MnFePtAl (F-43m) was studied in MACE-MPA-0 (machine-learned potential), where its longitudinal sound velocity vl (polycrystalline) equals 5.114 km s⁻¹, its speed of sound (shear waves, polycrystal) equals 2.504 km s⁻¹ and its θD from elastic constants equals 351.3 K.
RuPSe (P2_1/c) (at 9 GPa) was studied in r2SCAN meta-GGA, where its calculated min. direct gap equals 1.042 eV.
Within MS-PBEl, Ca2HfZrP4 (P2/m) is found to have a mean atomic volume of 21.5 Å^3/atom.
Within HSE06 hybrid DFT, AgAuSn (R-3m) (remark: doubtful: it includes the strain energy of another functional's geometry) is found to have a formation enthalpy of -0.03 eV/atom.